Simulation summary

- HfSeH2 in R3m: DFT-r2SCAN calculated E_gap 0.8 eV
- Mn2CoSn in F-43m, (110) surface, 4.2 Å film: DFT (LDA) calculated E_gap 0.0 eV
- Ti2CoIrRh2 in P2/c: DFT-HSE06 calculated E_gap 0.0 eV
- In5PAs2Sb2(100) surface in I-4m2, 8.8 Å film: TM calculated E_gap 0.8 eV
- Mg2C3 in C2/m, (100) surface, 4.7 Å film: DFT (LDA) calculated E_gap 1.5 eV
- ScTiAg4 in P4/mmm: HSE12 calculated E_gap 0.0 eV
- In2AsBi(110) surface in I-42d, 4.6 Å film: DFT-r2SCAN calculated E_gap 1.4 eV
- Zr5TiTa2N2 in I4/mmm: DFT-HSE06 calculated E_gap 0.0 eV